DFT results

As1 Br6 Cd1 Cs1 (space group P312, No. 149); r2SCAN+rVV10; dNN(As–Br): 2.66 angstrom; dNN(Cd–Br): 2.76 angstrom; dNN(Cs–Br): 3.56 angstrom
cobalt ruthenium oxide CoRuO₄ (space group I4₁md, No. 109); r2SCAN+U; dNN(Co–O): 1.89 angstrom; dNN(Ru–O): 1.90 angstrom
rubidium barium protactinium sulfide Rb₃Ba₂PaS₆ (space group C2/m, No. 12); r2SCAN+rVV10; dNN(Pa–S): 2.68 angstrom; dNN(Ba–S): 3.14 angstrom; dNN(Rb–S): 3.28 angstrom
sodium lithium thallium iodide Na₃Li₂TlI₆ (space group C2/m, No. 12); r2SCAN+rVV10; dNN(Li–I): 2.96 angstrom; dNN(Na–I): 3.07 angstrom; dNN(Tl–I): 3.35 angstrom
La-Rh-Cu compound La₄RhCu₃ (space group Pmm2, No. 25); r2SCAN; dNN(Cu–Cu): 2.65 angstrom; dNN(La–Rh): 2.79 angstrom; dNN(Rh–Cu): 2.82 angstrom; dNN(La–Cu): 2.98 angstrom
ordered Ba₂Sr₀.₂₅Ca₀.₇₅WO₆ (space group P1̄, No. 2); r2SCAN; dNN(W–O): 1.91 angstrom; dNN(Ca–O): 2.29 angstrom; dNN(Sr–O): 2.38 angstrom; dNN(Ba–O): 2.73 angstrom
As2 Ge1 Sr1 (space group I4̄2d, No. 122); r2SCAN+rVV10; dNN(Ge–As): 2.41 angstrom; dNN(Sr–As): 3.14 angstrom
Li-V-Co-Ga compound LiVCoGa (space group F4̄3m, No. 216); r2SCAN; dNN(Li–Ga): 2.47 angstrom; dNN(Li–V): 2.47 angstrom; dNN(V–Co): 2.47 angstrom